DFT results

Formula & Case & Theory & Remark & Intrinsic-atomic-orbital (IAO) charge of Ge (ground state) [e] \\
\hline
GeO2 on Ge(001) & Ge atom (bonded to 4 O at 1.75 to 1.78 Å; 4.8 Å into the amorphous GeO2 from the interface) in a stack & DFT-HSE06 & one small model of the interface & 1.65 \\
pseudomorphic Si0.5Ge0.5 on Si(001) & Ge atom (bonded to 2 Si at 2.40 Å and 2 Ge at 2.43 to 2.44 Å; 3.9 Å from the defect's centre; 4.9 Å into the Si0.5Ge0.5 from the interface) at a Si vacancy (charge 0; 2.1 Å into the Si0.5Ge0.5 from the interface) in a stack & DFT-HSE06 & one small model of the interface & -0.05 \\
HfO$_{2}$/SiO$_{2}$/Si$_{0.75}$Ge$_{0.25}$(001) (channel strained to Si) & Ge atom (bonded to 2 Si at 2.33 to 2.35 Å, 1 Ge at 2.42 Å and 1 Sb at 2.60 Å; bonded to the added Sb; 1.9 Å into the Si0.75Ge0.25 from the Si0.75Ge0.25/SiO2 interface at the channel's lower face) at a Si dangling bond (backed by two Ge and one Si) with Sb in place of the Si (charge 0; 0.2 Å into the Si0.75Ge0.25 from the Si0.75Ge0.25/SiO2 interface at the channel's lower face) in a stack & DFT-HSE06 & one small model of the interface; the alloy is an ordered stand-in & -0.17 \\